Computed values

[DFT (r2SCAN)] C15 TaV2: average vibrational frequency of the tantalum atoms = 125 cm^-1, average vibrational frequency of the vanadium atoms = 218 cm^-1